Calculated properties

[transition-state theory on optB88-vdW//r²SCAN+rVV10 (no better than guessing on published processes)] clean Cu(111) compared with amorphous SiO2 with an OH density of 4.1 nm⁻², initial uptake of isopropoxodimethylaluminium after the inhibitor butanethiol (100 Pa; a layer with a one-molecule gap in each cell wherever it stays), precursor pressure of 10 Pa (remark: r2SCAN+rVV10 missed its lab check on sticking probabilities; first steps on ideal surfaces, not a film's selectivity; one patch of a glass that a learned potential made; the limits are for a further step that takes 1 s or no time; the reference surface relaxed to a lower form; the slab has a lower form; this approach missed its lab check on selectivity; uptake on Cu(111) is rough; uptake on SiO2 may be too high): lower limit of log10 r_uptake(Cu(111)) − log10 r_uptake(SiO2) at 150 °C = -11.9, lower limit of log10 r_uptake(Cu(111)) − log10 r_uptake(SiO2) at 250 °C = -10.7, upper bound of log_10(r_Cu(111)/r_SiO2), r = uptake rate, at 150 °C = -6.8, upper bound of log_10(r_Cu(111)/r_SiO2), r = uptake rate, at 250 °C = -6.6